crystal	symmetry	case	functional	result
Y6Se2S3	C2/m, No. 12	Hf atom occupying an Y lattice site (Hf_Y) (next to 6 S), 1/18 substitution	r2SCAN+SOC	DOS within ~0.4 eV of EF 0.594 states/eV per atom
Au2Ag3	C2/m	neutral Au vacancy, 30-atom cell	PBEsol	DOS within ~0.4 eV of EF 0.257 states/eV per atom
A15 Mo3Al	Pm-3n	-	LAK	DOS within ~0.4 eV of EF 0.437 states/eV per atom
Ti4O5	I4/m	-	PBEsol	DOS within ~0.4 eV of EF 0.483 states/eV per atom
Ta3Mo5	Im-3m	-	HSE12+SOC	DOS within ~0.4 eV of EF 0.404 states/eV per atom
Nb5Te4	I4/m	Bi substituting for Nb (12-fold site), 1 in 15	LAK	DOS within ~0.4 eV of EF 0.375 states/eV per atom
MoW7	R-3m, No. 166	Nb atom occupying a Mo lattice site (Nb_Mo), 1/4 substitution	PBEsol	DOS within ~0.4 eV of EF 0.523 states/eV per atom
Fe8Co2Ni5Pt	C2/m	far pair	r2SCAN+rVV10	DOS within ~0.4 eV of EF 0.734 states/eV per atom; DOS spin polarization near EF -63.46 %; net spin magnetic moment per cell 60.92 μ_B; maximum local spin moment 3.081 μ_B